r2SCAN+rVV10 run on O adatom on free-standing monolayer GaS (remark: the same atoms are lower as another defect; such values missed their lab check) finished: (0/-1) charge transition level above the VBM = 3.04 eV, (0/-1) charge transition level below the CBM = -0.23 eV, absolute (0/-1) transition level (vacuum level = 0) = -3.46 eV, (-1/-2) charge transition level above the VBM = 3.45 eV, (-1/-2) charge transition level below the CBM = -0.64 eV, absolute (-1/-2) transition level (vacuum level = 0) = -3.05 eV
r2SCAN on HSE06 geometries run on beta-gallium oxide (space group C2/m, monoclinic), W dopant on a Ga site, charge +2, spin 1/2, on the Ga site with 6 O at a mean 2.00 Å, about Cs symmetry, nucleus: Ga with 4 O at 1.82 to 1.89 Å, 3.38 Å from the atom with the most spin, mean of 2 alike finished: e²qQ/h for ⁶⁹Ga = 24.4 MHz, Voronoi atomic spin population ρ = 0.008 electrons